Simulation summary

OH-terminated amorphous InGaZnO₄ (6.9 OH nm⁻²), surface Zn atom (bonded to 4 O, and to O of the adsorbate; 2.4 Å below the adsorbate-free surface's top heavy atom) beside the adsorbed product of the step O-AlCl2* + H2O → O-AlCl(OH)* + HCl (earlier: AlCl3 monomer binds at O-H and loses Cl as HCl), coverage = 0.86/nm2 by PBEsol ΔSCF on r2SCAN+rVV10 geometries (remark: its lab check passed, but had no case like this; one small patch, and a learned potential made the glass; the surface is metastable, as it has a lower form; its calibration, in a metal, may not carry over; the product may have lower forms) => E_B(Zn 2p3/2) (adsorbate-free surface E_vac = 0, calibrated to one experimental line) 1025.63 eV